HSE06 predicts that ZnIn2Te4 [I-42m] has a calculated energy band gap of 1.41 eV. Experiment gives ZnIn2Te4 (phase not stated) a band gap of 1.41 eV (85 K, indirect, unpolarized reflection).

r2SCAN gives Li2Ir [P6/mmm] a calculated energy band gap of 0.00 eV.

G0W0 with spin-orbit coupling gives K2RuPbH6 [Fm-3m] a calculated energy band gap of 1.08 eV.

r2SCANh predicts that Li4Ni3FeO8 [P-1] has a calculated energy band gap of 1.52 eV.